Computed values

Formula & System & Theory & Remark & Enthalpy at 298 K relative to the separated reactants [kJ/mol] \\
\hline
intermediate in the gas-phase ligand metathesis HfF$_{4}$ + AlI$_{3}$ → HfF$_{3}$I + AlFI$_{2}$ & singlet, both breaking and forming bonds present, off the reaction path & r²SCAN-D4//ωB97X-D3(BJ) & not checked against measurements & -110.7 \\
reactant-side complex (gas-phase insertion, AlH(CH$_{3}$)$_{2}$ + SiF$_{2}$ → AlH(SiF$_{2}$CH$_{3}$)(CH$_{3}$)) & multiplicity = 1 & PBE0-D3(BJ)//ωB97X-D3(BJ) & not checked against measurements & -104.0 \\
an intermediate of the gas-phase ligand exchange Al(N(CH3)2)3 + Al(CH3)3 → Al(N(CH3)2)2(CH3) + Al(N(CH3)2)(CH3)2 & singlet, with both the old and the new bonds & r²SCAN-D4//ωB97X-D3(BJ) & not checked against measurements & -150.2 \\
reactant complex of the gas-phase reaction CH3C(O)OH + SiH(OSiH3)3 → H2 + Si(OSiH3)3(OC(O)(CH3)) & singlet; second reactant: a molecular model of a hydride; surface modeled: silica & PBE0-D3(BJ)//ωB97X-D3(BJ) & not checked against measurements & -31.0 \\
reactant complex of the gas-phase abstraction TiCpCl3 + H → TiCpCl2 + HCl & in the doublet electronic state & r²SCAN-D4//ωB97X-D3(BJ) & not checked against measurements & 0.1 \\
the reactant complex of the gas-phase insertion IrCl3 + SiH2 → Ir(SiH2Cl)Cl2 & triplet & PBE0-D3(BJ)//ωB97X-D3(BJ) & not checked against measurements; strong spin-orbit coupling is left out & -297.7 \\
reactant complex of the gas-phase oxidative addition Ru(CH3)Cp(CO) + HCl → RuH(CH3)CpCl(CO) & multiplicity = 1 & PBE0-D3(BJ)//ωB97X-D3(BJ) & not checked against measurements & -49.7 \\
reactant complex of the gas-phase protolysis Ru(EtCp)(dmpd) + HCl → Ru(EtCp)Cl + Hdmpd & singlet; Hdmpd: 2,4-dimethyl-1,3-pentadiene, dmpd: 2,4-dimethylpentadienyl & r²SCAN-D4//ωB97X-D3(BJ) & not checked against measurements & -35.2 \\
gas-phase adduct of Al(CH$_{3}$)$_{2}$Cl with CH$_{3}$OH preceding protonolysis to Al(CH$_{3}$O)(CH$_{3}$)$_{2}$ and HCl & multiplicity = 1 & PBE0-D3(BJ)//ωB97X-D3(BJ) & not checked against measurements & -92.3 \\
exit-channel complex of the gas-phase RhCl(CO)$_{2}$ + Si$_{2}$H$_{6}$ → RhH(CO)$_{2}$ + SiH$_{3}$SiH$_{2}$Cl ligand exchange & multiplicity = 1 & r²SCAN-D4//ωB97X-D3(BJ) & not checked against measurements & -148.0 \\
the reactant complex of the gas-phase ligand exchange RhH(CO)4 + AlCl3 → RhCl(CO)4 + AlHCl2 & singlet & PBE0-D3(BJ)//ωB97X-D3(BJ) & not checked against measurements & -60.1 \\
product complex of the gas-phase reaction Hf(N(CH3)2)4 + Si(OH)(NH2)3 → Hf(OSi(NH2)3)(N(CH3)2)3 + HN(CH3)2 & singlet; second reactant: a molecular model of a silanol on nitride; surface modeled: silicon nitride & PW6B95-D3(BJ)//ωB97X-D3(BJ) & not checked against measurements & -176.5 \\
product complex of the gas-phase protolysis Pt(CH3)2(cod) + HCOOH → Pt(HCOO)(CH3)(cod) + CH4 & singlet; cod: 1,5-cyclooctadiene & r²SCAN-D4//ωB97X-D3(BJ) & not checked against measurements & -81.8 \\
reactant complex of the gas-phase protolysis Ir(acac)(cod) + N2H4 → Ir(NH2NH)(cod) + Hacac & singlet; Hacac: acetylacetone (enol), acac: acetylacetonate, cod: 1,5-cyclooctadiene & r²SCAN-D4//ωB97X-D3(BJ) & not checked against measurements & -19.9 \\
intermediate in the gas-phase ligand metathesis TaBr$_{5}$ + AlI$_{3}$ → TaBr$_{4}$I + AlBrI$_{2}$ & singlet, both breaking and forming bonds present & PBE0-D3(BJ)//ωB97X-D3(BJ) & not checked against measurements & -90.5 \\
exit-channel complex of the gas-phase Co(CH$_{2}$CHCH$_{2}$)(CO)$_{3}$ + AlH$_{3}$ → CoH(CO)$_{3}$ + AlH$_{2}$(CH$_{2}$CHCH$_{2}$) ligand exchange & multiplicity = 1 & PW6B95-D3(BJ)//ωB97X-D3(BJ) & not checked against measurements & -98.1 \\
product complex of the gas-phase reaction CoCp2 + Si(OH)(NH2)3 → Co(OSi(NH2)3)Cp + CpH & doublet; second reactant: a molecular model of a silanol on nitride; surface modeled: silicon nitride & ωB97M-V//ωB97X-D3(BJ) & not checked against measurements & 29.2 \\
the product complex of the gas-phase protolysis CoCp2 + CH3OH → Co(CH3O)Cp + CpH & doublet & ωB97M-V//ωB97X-D3(BJ) & not checked against measurements & 53.4 \\
the product complex of the gas-phase ligand exchange Nb(CH3O)5 + AlH3 → NbH(CH3O)4 + AlH2(CH3O) & singlet & ωB97M-V//ωB97X-D3(BJ) & not checked against measurements & -199.4 \\
entrance-channel complex of the gas-phase Ga(C$_{2}$H$_{5}$)$_{3}$ + OH → Ga(C$_{2}$H$_{4}$)(C$_{2}$H$_{5}$)$_{2}$ + H$_{2}$O abstraction & in the doublet electronic state & r²SCAN-D4//ωB97X-D3(BJ) & not checked against measurements & -210.5 \\
the product complex of the gas-phase reaction Mo(N(CH3)2)4 + SiH3NHSiH3 → Mo(N(SiH3)2)(N(CH3)2)3 + HN(CH3)2 & singlet; second reactant: a molecular model of an imide bridge; surface modeled: silicon nitride & ωB97M-V//ωB97X-D3(BJ) & not checked against measurements & -31.3 \\
reactant complex of the gas-phase reaction Si(CH3)3(N(CH3)2) + Si(NH2)(OSiH3)3 → Si(CH3)3(NH2) + Si(OSiH3)3(N(CH3)2) & singlet; second reactant: a molecular model of an amino group on oxide; surface modeled: silicon oxynitride & ωB97M-V//ωB97X-D3(BJ) & not checked against measurements & -31.0 \\
the product complex of the gas-phase ligand exchange PtF6 + AlCl3 → PtClF5 + AlCl2F & triplet & ωB97M-V//ωB97X-D3(BJ) & not checked against measurements; strong spin-orbit coupling is left out & -291.2 \\
an intermediate of the gas-phase ligand exchange AlCl3 + BH3 → AlHCl2 + BH2Cl & singlet, with both the old and the new bonds & ωB97M-V//ωB97X-D3(BJ) & not checked against measurements & -76.5 \\
exit-channel complex of the gas-phase MoO$_{2}$Cl$_{2}$ + AlI$_{3}$ → MoO$_{2}$ClI + AlClI$_{2}$ ligand exchange & multiplicity = 1 & ωB97M-V//ωB97X-D3(BJ) & not checked against measurements & -95.8 \\
pre-reactive complex of the abstraction Pt(CH$_{3}$)$_{2}$(CO)$_{2}$ + H → Pt(CH$_{2}$)(CH$_{3}$)(CO)$_{2}$ + H$_{2}$ in the gas phase & in the doublet electronic state & r²SCAN-D4//ωB97X-D3(BJ) & not checked against measurements & -0.1 \\
reactant complex of the gas-phase abstraction Ni(acac)2 + CH3 → Ni(CH3C(O)CHC(CH2)O)(acac) + CH4 & quartet; acac: acetylacetonate & PBE0-D3(BJ)//ωB97X-D3(BJ) & not checked against measurements; a ground state's spin is unsure & -8.2 \\
exit-channel complex of the gas-phase InCl$_{3}$ + Al(C$_{2}$H$_{5}$)$_{3}$ → In(C$_{2}$H$_{5}$)Cl$_{2}$ + Al(C$_{2}$H$_{5}$)$_{2}$Cl ligand exchange & multiplicity = 1 & ωB97M-V//ωB97X-D3(BJ) & not checked against measurements & -208.6 \\
an intermediate of the gas-phase silylation Pt(CH3)2(cod) + SiH4 → Pt(SiH3)(CH3)(cod) + CH4 & singlet, whose only reacting bonds are the old Pt-C and the new Pt-Si; cod: 1,5-cyclooctadiene & r²SCAN-D4//ωB97X-D3(BJ) & not checked against measurements & 9.7 \\
the reactant complex of the gas-phase oxygen transfer MoOCl3 + CO → MoCl3 + CO2 & doublet & ωB97M-V//ωB97X-D3(BJ) & not checked against measurements & -43.7 \\
gas-phase complex formed between WCl$_{5}$ and Si(OCH$_{3}$)(OSiH$_{3}$)$_{3}$ before they react to yield W(OSi(OSiH$_{3}$)$_{3}$)Cl$_{4}$ and CH$_{3}$Cl & doublet; second reactant: a molecular model of a methoxy group; surface modeled: silica & r²SCAN-D4//ωB97X-D3(BJ) & not checked against measurements; strong spin-orbit coupling is left out & -68.4 \\
entrance-channel complex of the gas-phase BBr$_{3}$ + SiH$_{3}$ → BBr$_{2}$ + SiH$_{3}$Br abstraction & in the doublet electronic state & ωB97M-V//ωB97X-D3(BJ) & not checked against measurements & -48.3 \\